Computed values

We ran r2SCAN meta-GGA on Ge2 Pd1 Y1 in Cmcm and found that its interband imaginary permittivity ε″ at 3 eV is 12 and its interband imaginary permittivity ε″ at 5 eV is 8.7.
When MoRu6Al5 in Cmmm is calculated with r2SCAN meta-GGA, the interband imaginary permittivity ε″ at 3 eV is 21 and the interband imaginary permittivity ε″ at 5 eV is 8.5.